DFT results

Within transition-state theory on r2SCAN+rVV10 (no better than guessing on published processes), the initial uptake of tricarbonyl(trimethylenemethane)ruthenium after the inhibitor aniline (100 Pa; a layer with a one-molecule gap in each cell wherever it stays) on bare cobalt(0001) versus amorphous SiO2, OH coverage 4.1 nm⁻² (precursor at 10 Pa) (remark: this method missed its lab check on sticking probabilities; first steps on ideal surfaces, not a film's selectivity; one patch of a glass that a learned potential made; the limits are for a further step that takes 1 s or no time; the reference surface relaxed to a lower form; the slab has a lower form; this approach missed its lab check on selectivity; uptake on Co(0001) is rough) is found to have a minimum log10 ratio of the uptake rate on Co(0001) to that on SiO2 at 250 °C of 7.3, a minimum log10 ratio of the uptake rate on Co(0001) to that on SiO2 at 350 °C of 7.0, an upper limit of log10 of the uptake rate on Co(0001) over that on SiO2 at 250 °C of 8.8 and an upper limit of log10 of the uptake rate on Co(0001) over that on SiO2 at 350 °C of 10.3.